DFT results

Formula & Symmetry & Method & Remark & Result & expt. \\
\hline
Li$_2$NiO$_2$ & P-3m1 & r²SCAN+U & - & maximum local moment m$_{max}$ 1.69 μB; spontaneous magnetization 0.00 T; lowest energy among non-FM spin configurations, referenced to FM -1 meV per magnetic atom & - \\
FeRh & R-3m & r²SCAN & - & maximum local moment m$_{max}$ 3.14 μB; spontaneous magnetization 0.00 T; spin polarization ratio at the Fermi energy (absolute value) 0.00 %; lowest energy among non-FM spin configurations, referenced to FM -29 meV per magnetic atom & FeRh (CsCl type, Pm-3m): ordered moment 3.3 μB (for Fe, antiferromagnetic phase, neutron diffraction); FeRh (CsCl-type, Pm-3m): saturation moment per atom 1.85 μB (polycrystal, 52.0 at.% Rh; high-temperature ferromagnetic phase, extrapolated to 0 K, magnetization) \\
Pu$_2$AlSi$_2$ & Immm & r²SCAN & the magnetic order is undecided & maximum local moment m$_{max}$ 4.90 μB; spontaneous magnetization 1.24 T; spin polarization ratio at the Fermi energy (absolute value) 44 % & - \\
La$_2$InTe & P4/mmm & r²SCAN+rVV10 & - & maximum local moment m$_{max}$ 0.21 μB; spontaneous magnetization 0.00 T; spin polarization ratio at the Fermi energy (absolute value) 0.00 %; lowest energy among non-FM spin configurations, referenced to FM -5 meV per magnetic atom & - \\
Hf$_2$ZrCo$_2$Si$_3$ & Cmcm & r²SCAN & - & maximum local moment m$_{max}$ 0.71 μB; spontaneous magnetization 0.14 T; spin polarization ratio at the Fermi energy (absolute value) 34 %; lowest energy among non-FM spin configurations, referenced to FM 5 meV per magnetic atom & - \\
Fe2MoAl & Fm-3m & r²SCAN & - & maximum local moment m$_{max}$ 2.23 μB; spontaneous magnetization 0.00 T; spin polarization ratio at the Fermi energy (absolute value) 0.00 %; lowest energy among non-FM spin configurations, referenced to FM -266 meV per magnetic atom & - \\
TcFe$_6$Si & Cmmm & r²SCAN & - & maximum local moment m$_{max}$ 2.86 μB; spontaneous magnetization 1.87 T; spin polarization ratio at the Fermi energy (absolute value) 0.00 %; lowest energy among non-FM spin configurations, referenced to FM 31 meV per magnetic atom & - \\
LiVF$_5$ & C2/c & r²SCAN+U & the magnetic order is undecided & maximum local moment m$_{max}$ 0.77 μB; spontaneous magnetization 0.14 T; lowest energy among non-FM spin configurations, referenced to FM 0.0 meV per magnetic atom & - \\